crystal & symmetry & theory & remark & result \\
\hline
Hf3RuPd2 & P4/mmm & PET-OMat-S (machine-learned potential) & - & shear modulus (Hill average) 43.80 GPa; Young's modulus (Hill average) 120.3 GPa; elastic constant C11 213.0 GPa; elastic constant C12 135.7 GPa; elastic constant C13 132.1 GPa; elastic constant C33 204.4 GPa \\
MnFe2Co2 intermetallic & #2 & MEAM (force field) & - & shear modulus (Hill average) 65.68 GPa; Young's modulus (Hill average) 176.7 GPa; highest zone-centre vibration of the computed cell 299.2 cm⁻¹; energy of mixing from MnFe4 and MnCo4 in the C2/m structure -56.97 meV/atom; Poisson's ratio (Hill average) 0.345; longitudinal speed of sound in a polycrystal 5.837 km/s \\
MgZnBiSbN4 & #7 & MACE-MPA-0+D3(BJ) (machine-learned potential) & doubtful: it relaxed to a cell whose proportions differ from the given one's by over 8% & shear modulus (Hill average) 35.58 GPa; Young's modulus (Hill average) 97.37 GPa; highest zone-centre vibration of the computed cell 598.4 cm⁻¹; energy of mixing from Mg2BiSbN4 and Zn2BiSbN4 in the Pmn21 structure 0.515 meV/atom; Poisson's ratio (Hill average) 0.368; longitudinal speed of sound in a polycrystal 5.063 km/s \\
lanthanum lutetium niobium oxide (LaLu5Nb2O14) & #12 & SevenNet-0 (machine-learned potential) & - & shear modulus (Hill average) 70.28 GPa; Young's modulus (Hill average) 180.6 GPa; highest zone-centre vibration of the computed cell 838.7 cm⁻¹; Poisson's ratio (Hill average) 0.285; longitudinal speed of sound in a polycrystal 5.322 km/s; transverse speed of sound in a polycrystal 2.919 km/s \\
potassium magnesium copper selenide (KMgCuSe2) & #13 & PBEsol & - & shear modulus (Hill average) 7.77 GPa; Young's modulus (Hill average) 20.56 GPa; Poisson's ratio (Hill average) 0.324; longitudinal speed of sound in a polycrystal 2.832 km/s; transverse speed of sound in a polycrystal 1.447 km/s; elastic Debye temperature 164.0 K \\
InGa2As2Sb & #1 & r²SCAN & - & shear modulus (Hill average) 35.92 GPa; Young's modulus (Hill average) 89.88 GPa; Poisson's ratio (Hill average) 0.251; longitudinal speed of sound in a polycrystal 4.439 km/s; transverse speed of sound in a polycrystal 2.559 km/s; elastic Debye temperature 283.6 K \\
KScSeS & C2/m & MACE-MPA-0 (machine-learned potential) & - & shear modulus (Hill average) 26.80 GPa; Young's modulus (Hill average) 66.17 GPa; highest zone-centre vibration of the computed cell 292.5 cm⁻¹; Poisson's ratio (Hill average) 0.234; longitudinal speed of sound in a polycrystal 4.877 km/s; transverse speed of sound in a polycrystal 2.872 km/s \\
Cd2SnPbP4 & I-4 & PBEsol & - & shear modulus (Hill average) 27.31 GPa; Young's modulus (Hill average) 71.24 GPa; highest zone-centre vibration of the computed cell 327.8 cm⁻¹; energy of mixing from CdSnP2 and CdPbP2 in the I-42d structure 0.721 meV/atom; Poisson's ratio (Hill average) 0.304; longitudinal speed of sound in a polycrystal 4.229 km/s \\